When Au6CuPd5 in No. 71 is calculated with r²SCAN, the computed E_gap with SO coupling is 0.00 eV.

When CoNi2Sn4 in R-3m is calculated with r²SCAN, the computed E_gap with SO coupling is 0.00 eV.

We ran r²SCAN on CaGaRh3Sn in No. 187 and found that its computed E_gap with SO coupling is 0.00 eV.

When CuSn2 in No. 225 is calculated with r²SCAN, the computed E_gap with SO coupling is 0.00 eV.

When Zr2VPt in P4/mmm is calculated with r²SCAN, the computed E_gap with SO coupling is 0.00 eV.

We ran r²SCAN on Hf2InN in No. 166 and found that its computed E_gap with SO coupling is 0.00 eV.

We ran r²SCAN on Si2Ta3Zr in No. 42 and found that its computed E_gap with SO coupling is 0.00 eV.

We ran r²SCAN on Yb in No. 229 and found that its computed E_gap with SO coupling is 0.00 eV. As measured, Yb (phase not stated) has a band gap of 0 eV (a metal, no gap).

We ran r²SCAN on AuBaGa in No. 194 and found that its computed E_gap with SO coupling is 0.00 eV.

We ran r²SCAN on ZrTa4Ru5 in P4/mmm and found that its computed E_gap with SO coupling is 0.00 eV.

We ran HSE on Y4GeSb2Se in P2/m and found that its computed E_gap with SO coupling is 0.00 eV.

When ScSn2Zr3 in No. 115 is calculated with r²SCAN, the computed E_gap with SO coupling is 0.00 eV.